Simulation summary

Cu2ErLaSi2 (P-3m1, no. 164) | DFT (PBEsol) | volume 19.1 Å³ per atom
InGaSSe (R3m), +1.6% biaxial strain in the (0001) plane | rVV10 | energy relative to the unstrained cell 3.518 meV/atom | mean in-plane stress, positive in tension 1.306 GPa
Sc3BiN (Pm-3m) | DFT-LDA | density of states within about 0.2 eV of the Fermi level 0.861 states/eV per atom
In3LaY4O12 (P-1, no. 2) | MACE-MPA-0 (machine-learned potential) | volume 14.2 Å³ per atom
Cd3Pb3SSe5 (P3m1, no. 156) | DFT (r2SCAN) | calculated band gap 0.66 eV
Pb2CdBeAs4 (I-4, no. 82), -1.2% uniaxial strain along [110] | DFT (r2SCAN) | calculated band gap 0.00 eV
MgZn2Hg2Te5 (Cm) | PET-OMat-S (machine-learned potential) | shear modulus (Hill average) 16.03 GPa | Young's modulus (Hill average) 41.95 GPa | Poisson's ratio (Hill average) 0.308 | longitudinal speed of sound in a polycrystal 3.115 km/s | transverse speed of sound in a polycrystal 1.641 km/s | elastic Debye temperature 169.8 K
AlCd2AgS4 (Ama2, no. 40) | hybrid DFT (HSE06) | calculated band gap 1.96 eV